PET-MAD-S 1.6 (machine-learned potential) gives Hf4TiW (space group Amm2) an average volume per atom of 20.4 Å^3/atom. PBEsol gives SrPbGe (space group Pnma) an average volume per atom of 28.6 Å^3/atom. PBEsol gives Fe3CoB2 (space group Fmm2) an average volume per atom of 8.6 Å^3/atom. r2SCAN predicts that TiV5 (space group Cmmm) has an average volume per atom of 13.9 Å^3/atom. SevenNet-0 (machine-learned potential) predicts that KVCl6 (space group Imm2) has an average volume per atom of 30.8 Å^3/atom. PBEsol gives Fr2Na3Br5 (space group C2/m) an average volume per atom of 35.1 Å^3/atom. PBEsol gives Ba3SiS2O3 (space group R3m) an average volume per atom of 23.1 Å^3/atom. PET-OMAD-S (machine-learned potential) gives Ti5V3N2 (space group I4/mmm) an average volume per atom of 13.1 Å^3/atom.